Calculated properties

compound; space group; functional; result
orthorhombic BeNbTaB; Amm2; DFT (r2SCAN); "ε″ (interband, 0.5 eV) 43; ε″ (interband, 0.75 eV) 19; ε″ (interband, 1 eV) 15; ε″ (interband, 1.25 eV) 18; ε″ (interband, 1.5 eV) 19; ε″ (interband, 2 eV) 20"
Rh3PdGa2; Pmc21; DFT (r2SCAN); "ε″ (interband, 0.5 eV) 90; ε″ (interband, 0.75 eV) 72; ε″ (interband, 1 eV) 56; ε″ (interband, 1.25 eV) 46; ε″ (interband, 1.5 eV) 39; ε″ (interband, 2 eV) 26"
triclinic Zn9Cu2Ni; P-1; DFT (r2SCAN); "ε″ (interband, 3 eV) 12; ε″ (interband, 5 eV) 5.5"
rhombohedral In2BaAs2; R-3m; r²SCAN+rVV10; "ε″ (interband, 3 eV) 19; ε″ (interband, 5 eV) 11"
rhombohedral Ga2Zn5Cu5; R-3m; DFT (r2SCAN); "ε″ (interband, 0.5 eV) 42; ε″ (interband, 0.75 eV) 40; ε″ (interband, 1 eV) 19; ε″ (interband, 1.25 eV) 14; ε″ (interband, 1.5 eV) 13; ε″ (interband, 2 eV) 21"
tetragonal GaZn4Cu3La2; P-4m2; DFT (r2SCAN); "ε″ (interband, 3 eV) 7.4; ε″ (interband, 5 eV) 7.1"
cubic AlPtNiHf; F-43m; DFT (r2SCAN); "ε″ (interband, 0.5 eV) 40; ε″ (interband, 0.75 eV) 56; ε″ (interband, 1 eV) 29; ε″ (interband, 1.25 eV) 15; ε″ (interband, 1.5 eV) 9.3; ε″ (interband, 2 eV) 8.8"
tetragonal Al3Ni2V; P4/mmm; DFT (r2SCAN); "ε″ (interband, 0.5 eV) 27; ε″ (interband, 0.75 eV) 34; ε″ (interband, 1 eV) 43; ε″ (interband, 1.25 eV) 37; ε″ (interband, 1.5 eV) 35; ε″ (interband, 2 eV) 20"
Pd3Ge; Pm-3m; DFT (r2SCAN); "ε″ (interband, 0.5 eV) 38; ε″ (interband, 0.75 eV) 37; ε″ (interband, 1 eV) 36; ε″ (interband, 1.25 eV) 40; ε″ (interband, 1.5 eV) 48; ε″ (interband, 2 eV) 48"
tetragonal Pt5Pd4Mo; P4/mmm; DFT (r2SCAN); "ε″ (interband, 0.5 eV) 190; ε″ (interband, 0.75 eV) 88; ε″ (interband, 1 eV) 60; ε″ (interband, 1.25 eV) 45; ε″ (interband, 1.5 eV) 33; ε″ (interband, 2 eV) 22"
EuSnP; P4/nmm; r²SCAN+rVV10; "ε″ (interband, 0.5 eV) 30; ε″ (interband, 0.75 eV) 31; ε″ (interband, 1 eV) 20; ε″ (interband, 1.25 eV) 13; ε″ (interband, 1.5 eV) 7.6; ε″ (interband, 2 eV) 7.7"
orthorhombic Zn7Ag5Ca; Imm2; DFT (r2SCAN); "ε″ (interband, 3 eV) 5.0; ε″ (interband, 5 eV) 4.4"